At the ωB97X-D3(BJ) level, gaseous Hf(GeH3)(NMe2)3⁺ (doublet, cation of: tris(dimethylamido)(germyl)hafnium) shows a Hirshfeld charge on the Hf atom of 0.73 e, a Hirshfeld charge on the germyl ligand of 0.15 e, a Hirshfeld charge on each dimethylamido ligand of 0.04 e, a Hirshfeld spin population on the Hf atom of 0.21, a Hirshfeld spin population on the germyl ligand of 0.40 and a Hirshfeld spin population on each dimethylamido ligand of 0.12.